Calculated properties

Within DFT-PBEsol, Ir1 Nb3 (space group #223) is found to have a mean density of states in a window of roughly ±0.2 eV centred on EF of 0.672 states/eV per atom, a Hill shear modulus of 109.0 GPa, a Young's modulus (Voigt–Reuss–Hill average) of 284.2 GPa, a second-order elastic constant C11 of 454.3 GPa, a second-order elastic constant C12 of 134.6 GPa and a second-order elastic constant C44 of 84.02 GPa.
Within PET-OMAD-S (machine-learned potential), rocksalt CaSe (at 2 GPa) is found to have a lattice thermal conductivity (κxx + κyy + κzz)/3 at 300 K of 18.36 W/(m K) and a mean κ_lat of the monoisotopic crystal at T = 300 K of 19.86 W/(m K).
Na2HgI4 (space group P-42m) was studied in DFT-r2SCAN, where its me* equals 0.48 mₑ.
Within WC, lonsdaleite Si (+3% biaxial strain in the (10-10) plane) is found to have a strain-induced change in total energy of 22.81 meV atom⁻¹ and an average of the two in-plane principal stresses (tension taken as positive) of 5.716 GPa.
In experiments on unstrained CdTe (zinc blende, F-43m), the band gap is 1.5 eV. Within HSE06@PBE, zinc-blende CdTe (space group F-43m) (+3.6% biaxial strain in the (001) plane) is found to have a calculated lowest direct bandgap of 1.190 eV.
Within DFT-PBE, Al2 N1 P1 (space group #156) (remark: without LO-TO splitting) is found to have a highest optical phonon frequency at Γ of 634 cm-1.
rhombohedral NaN3 (at 2.5 GPa) was studied in DFT-r2SCAN, where its hole effective mass (harmonic mean over directions) equals 1.973 mₑ.
Cu1 In1 Pd2 (space group #156) was studied in DFT-PBEsol, where its a-axis length equals 2.902 Å, its lattice parameter c equals 8.495 Å, its density equals 10.49 g cm⁻³ and its mean NN distance equals 2.657 Å.